Calculated properties

Crystal & Symmetry & Method & Remark & ω_max(Γ) [1/cm] \\
\hline
Mn4Pd2AlBi & Cm & PET-OMat-S (machine-learned potential) & not the ground state; without LO-TO splitting & 260 \\
ZrAgZnC2 & I-4m2 & PET-OMAD-S (machine-learned potential) & without LO-TO splitting & 647 \\